Compound  Symmetry  Method  net magnetic moment μ [μB per atom]
LiFeRuO₄  Cm, monoclinic  r2SCAN+U  0.29